Computed values

ωB97M-V//r2SCAN+rVV10 gives SiH(NMe2)3 adsorbed on α-cristobalite SiO2(101) with 4.9 F per nm² (coverage 0.61 per nm², intact) (remark: not checked against measurements) an adsorption energy, defined as E(adsorbate/surface) − E(surface) − E(free adsorbate) of -0.66 eV. RPBE-D3//r2SCAN+rVV10 predicts that MoCl5/Ge(100)-(2×1)-Cl (one Cl bonded to each dimer atom) (undissociated, 0.78 molecules/nm²) (remark: not checked against measurements) has an adsorption energy, defined as E(adsorbate/surface) − E(surface) − E(free adsorbate) of -0.38 eV. r2SCAN+rVV10//rev-vdW-DF2 gives HCOOH on Cp-precovered Mo(321) (2.4 Cp/nm²) (cell cross-section 1.67 nm^2) (remark: the same calculation in rev-vdW-DF2 missed its lab check on clean surfaces; the layer has a lower arrangement that the search missed) an energy of adsorption (negative = exothermic) of -1.95 eV. vdW-DF2 gives Si(OEt)4 adsorbed on bare Cu(100) (undissociated, 0.99 molecules/nm²) (remark: the same calculation in r2SCAN+rVV10 missed its lab check) an adsorption energy, defined as E(adsorbate/surface) − E(surface) − E(free adsorbate) of -0.89 eV.